{"formula": "α-cristobalite SiO2(101) with 4.9 single silanols per nm²", "case": "reaction O-AlMe2* + H2O → O-AlMe(OH)* + CH4 (co-reactant's ligand exchange; following O-H* + AlMe3 → O-AlMe2* + CH4; the grafted Al is bonded to one O and one OH of the surface), 1.63 nm² cell", "xc": "transition-state theory on ωB97M-V//r2SCAN+rVV10 with a CCSD(T) cluster correction", "remark": "r2SCAN+rVV10 missed its lab check on barriers", "lg(k/s⁻¹), adsorbed state → TS, at 400 °C": 4.9}
{"formula": "H-covered Si(001)-2×1 with unrebonded SB steps", "case": "reaction H* + H* → H2(g) (recombinative desorption) at two neighbouring atoms of a step's edge (Ge-H and Ge-H), 4.73 nm² cell", "xc": "transition-state theory on r2SCAN+rVV10", "remark": "this method missed its lab check on barriers; a spin crossing wasn't calculated; a state with two lone dangling bonds may have a lower, spin-polarized form", "log10 of the rate coefficient for crossing the barrier, in s⁻¹, at 400 °C": -0.5, "log10 of the rate coefficient for crossing the barrier, in s⁻¹, at 600 °C": 2.8, "log10 of the rate coefficient for crossing the barrier, in s⁻¹, at 800 °C": 4.9, "log10 of the rate coefficient for crossing the barrier, in s⁻¹, at 1000 °C": 6.3}
{"formula": "Ge(100)-(2×1), with one H on each dimer atom", "case": "etch step (*Ge)2(*GeH)GeH + HF(g) + NH3(g) → (*Ge)2(*GeH)GeF + H2(g) + NH3(g) (HF replacing H, with NH3 as the proton's relay), 1.28 nm² cell", "xc": "transition-state theory on HSE06-D3(BJ)//r2SCAN+rVV10", "remark": "r2SCAN+rVV10 missed its lab check on barriers", "log₁₀[k(25 °C)/s⁻¹] for reaction from the adsorbed complex": -8.6, "log₁₀[k(250 °C)/s⁻¹] for reaction from the adsorbed complex": 0.6, "log₁₀[k(600 °C)/s⁻¹] for reaction from the adsorbed complex": 5.5}
{"formula": "Si(001)-(2×1) with no spectator adsorbates around the reaction site", "case": "reaction PCl2* → PCl* + Cl* (decomposition of an adsorbed fragment; the group's Cl moves to a surface Si atom that is two bonds from its site, and its P atom bonds to a surface Si atom that is two bonds from its site) at the two atoms of one dimer (Si-PCl2 and Si-Cl), 2.36 nm² surface cell", "xc": "transition-state theory on HSE06-D3(BJ)//r2SCAN+rVV10", "remark": "r2SCAN+rVV10 missed its lab check on barriers; a bare dimer is flat rather than buckled in some state", "log10 of the rate coefficient for crossing the barrier, in s⁻¹, at 400 °C": 9.5, "log10 of the rate coefficient for crossing the barrier, in s⁻¹, at 600 °C": 10.2, "log10 of the rate coefficient for crossing the barrier, in s⁻¹, at 800 °C": 10.7, "log10 of the rate coefficient for crossing the barrier, in s⁻¹, at 1000 °C": 11.0}